Computed values

At the SOGGA11 level, rhombohedral GaAl$_7$N$_4$As$_4$ [No. 160] shows a N(E) within ~0.4 eV of E$_F$ of 0.121 states/eV per atom.
At the PET-MAD-S 1.6 (machine-learned potential) level, Sc2InGa2N5 [C2/m] shows a Θ$_D$ (elastic) of 648.4 K.
According to DFT (r2SCAN), cubic V$_2$MoCr [No. 225] (+0.75% uniaxial strain parallel to [110]) has a mass per unit volume of 7.821 g cm⁻³, a mean nearest-neighbour distance of 2.571 Å, a minimum first-shell coordination distance d$_{min}$ of V of 2.570 Å and a maximum first-shell V–neighbour separation r$_{max}$ of 2.595 Å.
According to PET-OMat-S (machine-learned potential), tetragonal Cu$_2$ZnCl$_4$ [No. 111] has an elastic stiffness coefficient c$_{44}$ of 17.70 GPa, a Hill-averaged Poisson ratio of 0.315, a longitudinal sound speed in the polycrystalline material of 3.429 km s⁻¹, a transverse sound velocity v$_t$ of the polycrystalline aggregate of 1.782 km s⁻¹ and a Θ$_D$ (elastic) of 210.9 K.